Formula, Space group, Case, Functional, Result
ordered ScGa0.5Al0.5, No. 65, +2.4% biaxial strain in the (100) plane, PET-OMAD-S (machine-learned potential), volume per atom 19 A^3/atom
AuGaSeTe, No. 160, "+1% biaxial strain in the (0001) plane, other dimensions held", DFT (PBEsol), "near-Fermi-level density of states (DOS, window half-width ≈ 0.2 eV) 0.191 states/eV per atom; average Fermi velocity 3.827 10⁵ m/s; strain-induced change in total energy 2.395 meV atom⁻¹; avg. in-plane stress (+ = tension) 1.461 GPa"